First-principles data

## Ge2PbSi [P3m1, #156], (11-20) surface plane, 4.2 Å film
GGA-PBE results
theoretical energy band gap: 0.00 eV